First-principles data

Formula; Case; Theory; Remark; Result
hydrogen-passivated germanium (110) surface outside the reaction site; reaction SiF4(g) → SiF3* + F* (dissociative adsorption) at two bonded surface atoms (bare Ge and bare Ge), 1.36 nm² cell; transition-state theory on RPBE//r2SCAN+rVV10; "r2SCAN+rVV10 missed its lab check on barriers; a higher saddle may lie on the way"; "log10 of the gas-surface reaction rate in s⁻¹ per free site at a reactant gas pressure of 1 Torr and 300 °C -9.4; log10 of the gas-surface reaction rate in s⁻¹ per free site at a reactant gas pressure of 1 Torr and 400 °C -7.7; log10 of the gas-surface reaction rate in s⁻¹ per free site at a reactant gas pressure of 1 Torr and 500 °C -6.4"
amorphous Si3N4 with 4.3 NH2 and 4.3 NH per nm²; "etch step (*N)Si(OH)3 + H2O(g) → *NH + Si(OH)4(g) (H2O breaking the last Si-N back bond, with a neighbouring group of the surface as the proton's relay; once the site has reacted with 2 H2O), at the Si that starts bonded to O at 1.63, O at 1.64, O at 1.64 and N at 1.71 Å, whose 1.71 Å bond breaks, 1.16 nm² cell"; transition-state theory on HSE06-D3(BJ)//r2SCAN+rVV10; "r2SCAN+rVV10 missed its lab check on barriers; a lower path may exist; its edge-sharing tetrahedra may be unusually reactive; one patch of a glass that a learned potential made; one site of one small amorphous model; the surface is metastable, as it has a lower form"; "log₁₀[r(1 Torr, 25 °C)/s⁻¹] for reaction from the gas phase (r per free site) -52.1; log₁₀[r(1 Torr, 250 °C)/s⁻¹] for reaction from the gas phase (r per free site) -28.9; log₁₀[r(1 Torr, 600 °C)/s⁻¹] for reaction from the gas phase (r per free site) -16.3; log10 of the rate constant in s⁻¹ for passage from the adsorbed state through the TS at 25 °C -50.5; log10 of the rate constant in s⁻¹ for passage from the adsorbed state through the TS at 250 °C -23.4; log10 of the rate constant in s⁻¹ for passage from the adsorbed state through the TS at 600 °C -8.9"
H-covered diamond(111) at 1 monolayer (H : top C = 1:1); etch step (*C)3CH + HF(g) → (*C)3CF + H2(g) (HF replacing H), 0.88 nm² cell; transition-state theory on RPBE//r2SCAN+rVV10; r2SCAN+rVV10 missed its lab check on barriers; "log₁₀[r(1 Torr, 25 °C)/s⁻¹] for reaction from the gas phase (r per free site) -51.0; log₁₀[r(1 Torr, 250 °C)/s⁻¹] for reaction from the gas phase (r per free site) -27.3; log₁₀[r(1 Torr, 600 °C)/s⁻¹] for reaction from the gas phase (r per free site) -14.5"
amorphous Si₂N₂O surface bearing 1.7 NH₂ groups, 3.4 OH groups and 3.4 NH groups per square nanometer; etch step (*N)(*O)2Si(NH2) + HF(g) → (*N)(*O)SiF(NH2) + *OH (HF breaking the Si-O back bond), at the Si that starts bonded to O at 1.63, O at 1.64, N at 1.71 and N at 1.72 Å, whose 1.63 Å bond breaks, 1.18 nm² cell; transition-state theory on rev-vdW-DF2//r2SCAN+rVV10; "r2SCAN+rVV10 missed its lab check on barriers; its edge-sharing tetrahedra may be unusually reactive; one patch of a glass that a learned potential made; one site of one small amorphous model; the surface is metastable, as it has a lower form"; "log₁₀[r(1 Torr, 250 °C)/s⁻¹] for reaction from the gas phase (r per free site) 1.2; log₁₀[r(1 Torr, 600 °C)/s⁻¹] for reaction from the gas phase (r per free site) 1.7; log10 of the rate constant in s⁻¹ for passage from the adsorbed state through the TS at 25 °C -4.1; log10 of the rate constant in s⁻¹ for passage from the adsorbed state through the TS at 250 °C 3.3; log10 of the rate constant in s⁻¹ for passage from the adsorbed state through the TS at 600 °C 7.3"
(101̄0) α-quartz SiO₂ bearing 7.6 vicinal OH groups per nm²; etch step (*O)3Si(OH) + HCl(g) → (*O)2SiCl(OH) + *OH (HCl breaking the Si-O back bond), 1.31 nm² cell; transition-state theory on HSE06-D3(BJ)//r2SCAN+rVV10 with a CCSD(T) cluster correction; r2SCAN+rVV10 missed its lab check on barriers; "log₁₀[r(1 Torr, 25 °C)/s⁻¹] for reaction from the gas phase (r per free site) -32.8; log₁₀[r(1 Torr, 250 °C)/s⁻¹] for reaction from the gas phase (r per free site) -17.7; log₁₀[r(1 Torr, 600 °C)/s⁻¹] for reaction from the gas phase (r per free site) -9.6; log10 of the rate constant in s⁻¹ for passage from the adsorbed state through the TS at 25 °C -28.8; log10 of the rate constant in s⁻¹ for passage from the adsorbed state through the TS at 250 °C -11.1; log10 of the rate constant in s⁻¹ for passage from the adsorbed state through the TS at 600 °C -1.7"
(2×1)-reconstructed Si(100) surface with each dimer atom capped by a single H; "etch step Br2(g) → Br (on a further Si) + Br (on a further Si), with the surface's Si-Si parted, and Si-H formed (the first reaction of Br2 near the Si-Si back bond of (*Si)SiBr3; once the site has reacted with 2 HBr), 1.18 nm² cell"; transition-state theory on HSE06-D3(BJ)//r2SCAN+rVV10; "r2SCAN+rVV10 missed its lab check on barriers; another bond may react more easily; its electronic state is in doubt"; "log₁₀[r(1 Torr, 25 °C)/s⁻¹] for reaction from the gas phase (r per free site) -12.6; log₁₀[r(1 Torr, 250 °C)/s⁻¹] for reaction from the gas phase (r per free site) -6.6; log₁₀[r(1 Torr, 600 °C)/s⁻¹] for reaction from the gas phase (r per free site) -3.3; log10 of the rate constant in s⁻¹ for passage from the adsorbed state through the TS at 25 °C -9.2; log10 of the rate constant in s⁻¹ for passage from the adsorbed state through the TS at 250 °C -0.3; log10 of the rate constant in s⁻¹ for passage from the adsorbed state through the TS at 600 °C 4.4"
H-covered Ge(001)-2×1; "reaction Ga(CH3)3(g) + H* → Ga(CH3)2* + CH4(g) (exchange with a surface group; the two bonds swap partners) at a surface Sn atom next to Ge, 2.56 nm² cell"; transition-state theory on rev-vdW-DF2//r2SCAN+rVV10; not checked against measurements; "log10 of the gas-surface reaction rate in s⁻¹ per free site at a reactant gas pressure of 1 Torr and 300 °C -2.5; log10 of the gas-surface reaction rate in s⁻¹ per free site at a reactant gas pressure of 1 Torr and 400 °C -2.0; log10 of the gas-surface reaction rate in s⁻¹ per free site at a reactant gas pressure of 1 Torr and 500 °C -1.7; common logarithm of the rate constant in s⁻¹ for the adsorbed reactant to cross the barrier at 300 °C 6.4; common logarithm of the rate constant in s⁻¹ for the adsorbed reactant to cross the barrier at 400 °C 7.3; common logarithm of the rate constant in s⁻¹ for the adsorbed reactant to cross the barrier at 500 °C 7.9"
ML MoS₂ with 1/16 of its upper-layer S sites vacant; etch step CH3F(g) → CH3 (near the surface, with no covalent bond to it) + F (on 2 Mo) (CH3F breaking its C-F bond), 1.40 nm² cell; transition-state theory on RPBE//r2SCAN+rVV10; "not checked against measurements; its electronic state is in doubt"; "log₁₀[r(1 Torr, 25 °C)/s⁻¹] for reaction from the gas phase (r per free site) -22.8; log₁₀[r(1 Torr, 250 °C)/s⁻¹] for reaction from the gas phase (r per free site) -11.6; log₁₀[r(1 Torr, 600 °C)/s⁻¹] for reaction from the gas phase (r per free site) -5.4"
4H-SiC(0001̄) surface with each topmost C atom terminated by one H atom; etch step (*Si)3CH + HCl(g) → (*Si)3CCl + H2(g) (HCl replacing H), 0.98 nm² cell; transition-state theory on r2SCAN+rVV10; "this method missed its lab check on barriers; on the hexagonally stacked one of this polytype's two terraces"; "log₁₀[r(1 Torr, 25 °C)/s⁻¹] for reaction from the gas phase (r per free site) -50.2; log₁₀[r(1 Torr, 250 °C)/s⁻¹] for reaction from the gas phase (r per free site) -26.8; log₁₀[r(1 Torr, 600 °C)/s⁻¹] for reaction from the gas phase (r per free site) -14.1; log10 of the rate constant in s⁻¹ for passage from the adsorbed state through the TS at 25 °C -44.1; log10 of the rate constant in s⁻¹ for passage from the adsorbed state through the TS at 250 °C -19.7"
LaF3(0001); ligand transfer F* + SiHCl(CH3)2 → H* + SiFCl(CH3)2, which hands H to a top La atom (originally bonded to 9 F), 1.33 nm² cell; transition-state theory on rev-vdW-DF2//r2SCAN+rVV10; "r2SCAN+rVV10 missed its lab check on barriers; a higher saddle may lie on the way; a lower path may exist; the barrier may be largely the molecule's release from another site; the products lie above the transition state; the saddle covers only a later part of the step"; "log10 of the rate of passing over the activation barrier in s⁻¹ per available site, gas reactant at 1 Torr, 150 °C -8.3; log10 of the rate of passing over the activation barrier in s⁻¹ per available site, gas reactant at 1 Torr, 250 °C -6.8; log10 of the rate of passing over the activation barrier in s⁻¹ per available site, gas reactant at 1 Torr, 350 °C -5.7; lg(k/s⁻¹) at 150 °C, reactant already adsorbed -1.0; lg(k/s⁻¹) at 250 °C, reactant already adsorbed 1.4; lg(k/s⁻¹) at 350 °C, reactant already adsorbed 3.1"
(0001) surface of α-Al₂O₃, hydroxylated with 5.1 terminal and 5.1 bridging OH per nm²; reaction O-H* + WF6 → O-WF5* + HF (first ligand exchange), 1.37 nm² cell; transition-state theory on RPBE//r2SCAN+rVV10; "r2SCAN+rVV10 missed its lab check on barriers; a lower path may exist"; "log10 of the pseudo-first-order rate constant (s⁻¹) for reaction of a free site with the gas at 1 Torr and 100 °C -12.2; log10 of the pseudo-first-order rate constant (s⁻¹) for reaction of a free site with the gas at 1 Torr and 200 °C -9.5; log10 of the pseudo-first-order rate constant (s⁻¹) for reaction of a free site with the gas at 1 Torr and 300 °C -7.7; log10 of the pseudo-first-order rate constant (s⁻¹) for reaction of a free site with the gas at 1 Torr and 400 °C -6.4"
Si₀.₅Ge₀.₅(100)-2×1 with one Cl saturating the dangling bond of each dimer atom; etch step (*Si)2(*SiCl)GeCl + HCl(g) → (*Si)(*SiCl)GeCl2 + *SiH (HCl breaking the Ge-Si back bond), at the Ge that starts bonded to Cl at 2.16, Si at 2.40, Si at 2.41 and Si at 2.46 Å, whose 2.41 Å bond breaks, 1.22 nm² cell; transition-state theory on HSE06-D3(BJ)//r2SCAN+rVV10 with a ωB97M-V cluster correction; "r2SCAN+rVV10 missed its lab check on barriers; a lower path may exist; one random arrangement of the alloy"; "log₁₀[r(1 Torr, 25 °C)/s⁻¹] for reaction from the gas phase (r per free site) -32.2; log₁₀[r(1 Torr, 250 °C)/s⁻¹] for reaction from the gas phase (r per free site) -17.1; log₁₀[r(1 Torr, 600 °C)/s⁻¹] for reaction from the gas phase (r per free site) -8.9; log10 of the rate constant in s⁻¹ for passage from the adsorbed state through the TS at 25 °C -25.6"
bare InAs(001)-β2(2×4); reaction PH3(g) → PH2* + H* (dissociative adsorption) at the two atoms of one dimer (bare As and bare As), the dimer is a top one, 2.96 nm² cell; transition-state theory on r2SCAN+rVV10; this method missed its lab check on barriers; "log10 of the gas-surface reaction rate in s⁻¹ per free site at a reactant gas pressure of 1 Torr and 400 °C -2.7; log10 of the gas-surface reaction rate in s⁻¹ per free site at a reactant gas pressure of 1 Torr and 550 °C -1.5; log10 of the gas-surface reaction rate in s⁻¹ per free site at a reactant gas pressure of 1 Torr and 700 °C -0.7; common logarithm of the rate constant in s⁻¹ for the adsorbed reactant to cross the barrier at 400 °C 2.4; common logarithm of the rate constant in s⁻¹ for the adsorbed reactant to cross the barrier at 550 °C 4.3; common logarithm of the rate constant in s⁻¹ for the adsorbed reactant to cross the barrier at 700 °C 5.6"
clean anatase TiO₂ (001) slab; etch step CH3Cl(g) → CH3 (on 1 O) + Cl (on 1 Ti), with the surface's Ti-O parted (CH3Cl breaking its C-Cl bond), 1.28 nm² cell; transition-state theory on r2SCAN+rVV10; "not checked against measurements; the surface is metastable, as it has a lower form"; "log10 of the rate of passing over the activation barrier in s⁻¹ per available site, gas reactant at 1 Torr, 25 °C -3.0; log10 of the rate of passing over the activation barrier in s⁻¹ per available site, gas reactant at 1 Torr, 250 °C -1.0; log10 of the rate of passing over the activation barrier in s⁻¹ per available site, gas reactant at 1 Torr, 600 °C 0.3; lg(k/s⁻¹) at 25 °C, reactant already adsorbed -1.9; lg(k/s⁻¹) at 250 °C, reactant already adsorbed 4.1; lg(k/s⁻¹) at 600 °C, reactant already adsorbed 7.3"
H/GaN(0001); "reaction N2H4(g) + H* → N2H3* + H2(g) (exchange with a surface group; the molecule's H atom bonds to the surface group's H atom, and the rest of the molecule stays on the surface) at a surface Ga atom, H on three top atoms in four, 1.05 nm² cell"; transition-state theory on r2SCAN+rVV10; not checked against measurements; "log10 of the gas-surface reaction rate in s⁻¹ per free site at a reactant gas pressure of 1 Torr and 700 °C 4.3; log10 of the gas-surface reaction rate in s⁻¹ per free site at a reactant gas pressure of 1 Torr and 900 °C 3.8; log10 of the gas-surface reaction rate in s⁻¹ per free site at a reactant gas pressure of 1 Torr and 1100 °C 3.6; log10 of the rate constant in s⁻¹ from an intermediate at 700 °C 4.9; log10 of the rate constant in s⁻¹ from an intermediate at 900 °C 6.4; log10 of the rate constant in s⁻¹ from an intermediate at 1100 °C 7.5"
clean (110) facet of GaAs; "etch step *AsH + HF(g) → F (on 1 Ga) + *AsH-H (HF splitting its H-F bond; once the site has reacted with 1 HF), 1.35 nm² cell"; transition-state theory on rev-vdW-DF2//r2SCAN+rVV10; not checked against measurements; "log₁₀[r(1 Torr, 250 °C)/s⁻¹] for reaction from the gas phase (r per free site) 0.0; log₁₀[r(1 Torr, 600 °C)/s⁻¹] for reaction from the gas phase (r per free site) 1.3; log10 of the rate constant in s⁻¹ for passage from the adsorbed state through the TS at 25 °C -6.2; log10 of the rate constant in s⁻¹ for passage from the adsorbed state through the TS at 250 °C 2.2; log10 of the rate constant in s⁻¹ for passage from the adsorbed state through the TS at 600 °C 6.8"
otherwise bare AlSb(110); "reaction PH3(g) + CH3* → PH2* + CH4(g) (exchange with a surface group; the molecule's H atom bonds to the surface group's C atom, and the rest of the molecule stays on the surface) at a surface Al atom, a neighbouring Sb bears H, 1.61 nm² cell"; transition-state theory on HSE06-D3(BJ)//r2SCAN+rVV10; "not checked against measurements; the barrier may be largely the molecule's release from another site"; "log10 of the gas-surface reaction rate in s⁻¹ per free site at a reactant gas pressure of 1 Torr and 400 °C 0.9; log10 of the gas-surface reaction rate in s⁻¹ per free site at a reactant gas pressure of 1 Torr and 550 °C 1.1; log10 of the gas-surface reaction rate in s⁻¹ per free site at a reactant gas pressure of 1 Torr and 700 °C 1.3; common logarithm of the rate constant in s⁻¹ for the adsorbed reactant to cross the barrier at 400 °C 2.4; common logarithm of the rate constant in s⁻¹ for the adsorbed reactant to cross the barrier at 550 °C 4.1; common logarithm of the rate constant in s⁻¹ for the adsorbed reactant to cross the barrier at 700 °C 5.3"